Simulation summary

| crystal | space group | functional | remark | result |
|---|---|---|---|---|
| Ca2Co5C4 | Fmmm | r²SCAN | - | bare conduction-electron plasma energy E_p 3.12 eV; minimum principal-axis bare plasma energy ħω_p,min 2.35 eV; lowest bulk plasmon energy 12.03 eV; solar absorptance of an opaque sample 51 %; VLT (10 nm film) 26 %; hyperbolic bandwidth 0.00 eV |
| RhPt2Zn | Cmmm | r²SCAN | - | mean Bader atomic volume of rhodium 13.8 Å3; mean Bader atomic volume of platinum 16.7 Å3; mean Bader atomic volume of zinc 10.1 Å3 |
| TlAgTe | Pnma | HSE | - | computed smallest direct gap 1.21 eV; computed band gap with SOC 0.81 eV; computed minimum direct band gap with spin-orbit coupling 0.93 eV |
| CsRuInH6 | P312 | HSE | - | computed smallest direct gap 3.35 eV; computed band gap with SOC 3.20 eV; computed minimum direct band gap with spin-orbit coupling 3.22 eV |
| TaVGe | P4/nmm | r²SCAN | elastically unstable | C11 219 GPa; C12 235 GPa; C13 122 GPa; C33 363 GPa; C44 89.2 GPa; C66 195 GPa |
| Ta4CoRh | P4/mcc | r²SCAN | - | first-neighbor distance r(Co–Co) 2.53 angstrom; first-neighbor distance r(Rh–Rh) 2.53 angstrom; nearest-neighbour bond length d(Ta–Co) 2.59 angstrom |
| Tl2NiGeO6 | C2/m | r2SCAN+U | - | density of states effective mass for electrons 0.20 m0; conduction band effective density of states N_c at 300 K 2.3e+18 per cm³; energy distance to the next-lowest conduction band with the same spin orientation 1.89 eV; m_h* 3.3 m0; valence band DOS mass 3.8 m0; N_v at 300 K 1.8e+20 per cm³ |
| TaCrSi | Pnma | r²SCAN | - | n(Ta 5d) per atom summed over filled states 4.1; occupied Ta 5d band centre relative to E_F -2.83 eV; n(Cr 3d) per atom summed over filled states 5.1; occupied Cr 3d band centre relative to E_F -2.36 eV; n(Si 3p) per atom summed over filled states 3.0; occupied Si 3p band centre relative to E_F -4.04 eV |
| Rb4KPu3O12 | Im-3m | r2SCAN shifted to the HSE06 gap | - | α_direct at λ = 589 nm 0.00 per μm; limiting efficiency of a 0.5-micrometre-thick solar cell based on the direct absorption spectrum 10.6 % |
| BaSr11 | P4/mmm | r²SCAN | - | mean Bader atomic volume of barium 51.9 Å3; mean Bader atomic volume of strontium 58.8 Å3 |
| InSnS2 | P-1 | r2SCAN+rVV10 | - | n(In 5s) per atom summed over filled states 1.1; DOS-weighted average of E − E_VBM over occupied In 5s states -5.61 eV; n(In 5p) per atom summed over filled states 1.5; n(Sn 5s) per atom summed over filled states 1.7; DOS-weighted average of E − E_VBM over occupied Sn 5s states -5.91 eV; n(Sn 5p) per atom summed over filled states 1.8 |
| Pd2AuZn | Fm-3m | r²SCAN | - | computed band gap with SOC 0.00 eV |